Simulation summary

PET-MAD-S 1.6 (machine-learned potential) gives Ga2AlN3 [P3m1] (under biaxial strain of +3% in the (0001) plane) a min. optical phonon freq. at Γ (imag. as negative) of 129.6 cm^-1.

MACE-MPA-0 (machine-learned potential) gives Ba2TiTaO6 [Fm-3m] a min. optical phonon freq. at Γ (imag. as negative) of 117.0 cm^-1.

rev-vdW-DF2 gives a sheet of Bi a min. optical phonon freq. at Γ (imag. as negative) of 112.3 cm^-1.

PET-MAD-S 1.6 (machine-learned potential) predicts that WCrO6 [Pmm2] (remark: doubtful: it relaxed to a cell whose proportions differ from the given one's by over 8%) has a min. optical phonon freq. at Γ (imag. as negative) of -515.7 cm^-1.

PET-MAD-S 1.6 (machine-learned potential) gives TiSiC2 [P3m1] (-0.5% uniaxial strain parallel to [0001]) a min. optical phonon freq. at Γ (imag. as negative) of 238.5 cm^-1.

Stillinger-Weber (force field) gives Hg5STe4 [R3m] a min. optical phonon freq. at Γ (imag. as negative) of 22.13 cm^-1.

PET-MAD-S 1.6 (machine-learned potential) predicts that In2Pb [Fm-3m] has a min. optical phonon freq. at Γ (imag. as negative) of 71.70 cm^-1.

PET-OMAD-S (machine-learned potential) predicts that Be5Zn [P6/mmm] has a min. optical phonon freq. at Γ (imag. as negative) of -76.63 cm^-1.